Calculated properties

In2Zn2ScLa (P3m1, No. 156) | r2SCAN | plasma frequency 2.22 eV | rms Fermi velocity 4.67 ×10⁵ m/s | resistivity times mean free path 49.0 ×10⁻¹⁶ Ω m² | lowest plasma frequency 1.19 eV | highest plasma frequency 2.59 eV | resistivity times mean free path along best axis 37.4 ×10⁻¹⁶ Ω m²
InMg3Sc4 (R-3m, No. 166) | r2SCAN | field gradient Vzz (In) -0.37 ×10²¹ V/m² | field gradient's asymmetry (In) 0.00 | quadrupole coupling size (In) 6.85 MHz | highest NQR line (In) 1.14 MHz
Y2PtAs2 (P63mc) | r2SCAN | mean Bader basin volume (Y) 15.5 Å³ | mean Bader basin volume (Pt) 23.6 Å³ | mean Bader basin volume (As) 28.2 Å³
GaRbO2 (I-42d, No. 122) | HSE06 | theoretical least direct gap 4.88 eV | theoretical band gap with spin-orbit coupling 4.84 eV
Ac2TlK3O6 (C2/m, No. 12) | r2SCAN | electron density of states mass 0.53 m_e | effective density of conduction states at 300 K 9.7e+18 per cm³ | distance to the next conduction band 3.29 eV | hole mass 3.9 m_e | hole density of states mass 8.4 m_e | effective density of valence states at 300 K 6.1e+20 per cm³
MoSBr3 (C2/c, No. 15) | r²SCAN+U+rVV10 | Curie Weiss temperature -955 K
AuFeKI5 (C2/c, No. 15) | r²SCAN+U+rVV10 | volume 40.0 Å³ per atom
SrYRh4 (F-43m) | r2SCAN | interband ε2 (0.5 eV) 45 | interband ε2 (0.75 eV) 51 | interband ε2 (1 eV) 57 | interband ε2 (1.25 eV) 59 | interband ε2 (1.5 eV) 48 | interband ε2 (2 eV) 17